compound; space group; system; theory; result
beryllium zinc telluride BeZn2Te3; -; (100) surface slab, ~8 Å thick ({110} of the parent cubic lattice), outermost Te replaced by Se; LDA; electron affinity 4.0 eV
tetragonal HfZn8 intermetallic; I4/mmm, no. 139; (110) surface, 11.7 Å thin film; r²SCAN; density of states within about 0.2 eV of the Fermi level 0.370 states/eV per atom
triclinic strontium yttrium oxide SrYO; P-1, no. 2; neutral vacancy on the Sr sublattice (V_Sr) (12-fold site), supercell of 36 atoms; MS1; density of states within about 0.4 eV of the Fermi level 0.666 states/eV per atom
MgCd4SeTe4; Cm; -; r²SCAN; hole mass (harmonic mean over directions) 0.289 m_e
cubic chromium gallium selenide Cr2GaSe4; Fd-3m, no. 227; neutral Se interstitial (Se_i), supercell of 28 atoms; r²SCAN; "density of states within about 0.4 eV of the Fermi level 0.300 states/eV per atom; spin polarisation near the Fermi level 34.90 %; net spin moment of the cell 25.45 μB; largest spin moment on one atom 3.377 μB"
tetragonal IrCu intermetallic; P4/nmm, no. 129; (101) surface, 10.1 Å thin film; HSE; work function 4.9 eV
trigonal hafnium molybdenum silicide HfMoSi; P31m, no. 157; W replacing Mo (W_Mo), 1 out of 9; r²SCAN; "lattice constant a 7.026 Å; lattice constant c 3.455 Å; mean distance from the doped site to its 4 nearest neighbours 2.576 Å; change in volume per atom -0.025 %"
rhombohedral Al7 As6 N1; R3, no. 146; -; RS-DDH; "theoretical widest gap near the Fermi level 1.904 eV; theoretical gap between filled and empty levels 1.904 eV"
trigonal rubidium magnesium iridium chloride RbMgIrCl6; P312, no. 149; -; GGA-PBEsol; volume 28 Å³ per atom
PtAuAg2; R-3m; -; PET-OMat-S (machine-learned potential); lowest optical phonon at the zone centre (negative if imaginary) 36.99 cm⁻¹
rhombohedral Y2Ir3Zn intermetallic; R-3m, no. 166; Rh replacing Ir (Rh_Ir), 1 out of 12; HSE12s; density of states within about 0.4 eV of the Fermi level 0.509 states/eV per atom
La2MoO6; P21/c; V substituting for Mo, 1 in 4; r²SCAN; "net spin moment of the cell 1 μB; largest spin moment on one atom 0.284 μB"